Simulation summary

r2SCAN+rVV10 run on short-circuited Ru(0001)/Hf₀.₅Zr₀.₅O₂(111)/Ru(0001) capacitor with a polar Pca2_1 film, 6 cation planes thick, ordered alloy, hcp Ru strained to fit the film, abrupt single-domain model, polarization counted from cubic fluorite, polarized from bottom to top, with one added H atom just under cation plane 3 from the bottom (by its place in the cubic fluorite), one per 45 Å², neutral cell (remark: not checked against measurements) finished: formation energy of the added H (relative to H2 at 0 K, uncorrected) = 0.92 eV, defect-induced change in total Bader electron population of the bottom electrode's host atoms = 0.19, defect-induced change in total Bader electron population of the top electrode's host atoms = 0.13, Bader charge of the added H = 0.59 e